DFT results

TASK run on orthorhombic GeAsSe in Pnna finished: computed band gap = 2.30 eV
HSEsol run on monoclinic K₂CaSnSe₄ in P2/m finished: computed band gap = 0.70 eV
PBEsol run on tetragonal MgCdRh₈Zn₄Si₂ in I4/mmm, sheared by +3% between the [001] and [100] axes finished: computed band gap = 0.00 eV
HSE06+D3 run on triclinic C₂₀H₁₃Br₂Sb in P-1 finished: computed band gap = 3.84 eV
HSE06 run on tetragonal LaAg₂Si₂ in I4/mmm finished: computed band gap = 0.00 eV
PBEsol run on tetragonal Pd₄NiAgSn₂ in P4/nmm, in the Pd₄AgAuSn₂ lattice finished: computed band gap = 0.00 eV
rMS-RPBEl run on C17H10N5O8Se4 in P-1, on the lattice of C17H10N5O8S4 finished: computed band gap = 0.86 eV
LAK run on cubic Pt₃O₄ in Pm-3n, -1.5% [001] uniaxial strain finished: computed band gap = 0.00 eV
rSCAN run on oxide argyrodite Li₆PO₅Br, biaxial ε∥ = +1%, (001) plane finished: computed band gap = 6.02 eV
PBEsol run on orthorhombic MgHfTiO₅ in Cmc2₁, under biaxial strain of +2.4% in the (001) plane, other dimensions fixed finished: computed band gap = 3.11 eV
HISS run on tetragonal MnPtCu₂ in P4/mmm, at p = 7.5 GPa finished: computed band gap = 0.00 eV
HSE12s run on orthorhombic MgZn₃S₂Se₂ in Pmm2 finished: computed band gap = 3.02 eV
MS0 run on rhombohedral CdSnCl₆ in R-3 finished: computed band gap = 2.55 eV
TM run on monoclinic Al₅BNP₃As₂ in Pm finished: computed band gap = 0.00 eV
LDA run on monoclinic AlBiS in C2/m, in the InBiS lattice finished: computed band gap = 0.80 eV
HSE03 run on Pt2CuAl in P2/m finished: computed band gap = 0.00 eV
PBE0 run on Ca2TeSe2 in I4/mmm, on the lattice of Ba2TeSe2 finished: computed band gap = 1.76 eV
HSE06 run on rhombohedral MoSbF₆ in R-3 finished: computed band gap = 3.47 eV
PBEsol run on tetragonal ScPb₂TaO₆ in P4/mmm, at p = 4 GPa finished: computed band gap = 1.91 eV
TPSS run on tetragonal Pb₂HfTiO₆ in P4/mmm, P4/mmm ordered phase, 33% dissimilar pairs finished: computed band gap = 1.71 eV
HSE06 run on Nb3Mo5 in P4/mmm finished: computed band gap = 0.00 eV
r²SCAN0 run on tetragonal SrHfO₃ in I4/mcm, ε = +1.5% along [110], all other strain components zero finished: computed band gap = 6.70 eV; vs experimental value: unstrained SrHfO3 (cubic perovskite, Pm-3m): band gap 6.1 eV
sX-LDA run on monoclinic C₂H₆Cd in P2₁/c, sheared by +2.25% between the [010] and [100] axes finished: computed band gap = 4.04 eV
HSE06 run on cubic RaCaScNbO₆ in F-43m finished: computed band gap = 4.33 eV
PBEsol run on Rb4KH5 in R-3m finished: computed band gap = 2.76 eV
PBEsol run on tetragonal Mn₂RuInN in P4/mmm finished: computed band gap = 0.00 eV
HSE06 run on monoclinic Cu₄CdAl in C2/m finished: computed band gap = 0.00 eV
HSE06 run on Zn2SbMn3O8 in R-3m (remark: not the ground state) finished: computed band gap = 0.00 eV
MS0 run on orthorhombic AlGaNAs in Pmm2, Pmm2 ordered phase, 22% dissimilar pairs finished: computed band gap = 0.00 eV
PBEsol+DMFT run on cubic Sr₂FeZnO₆ in Fm-3m, at p = 9 GPa finished: computed band gap = 0.00 eV
HSE06 run on Ta4Pd in I4/m, at 5 GPa finished: computed band gap = 0.00 eV
HSE06 run on monoclinic Ag₂InGaGeO₆ in C2 finished: computed band gap = 2.18 eV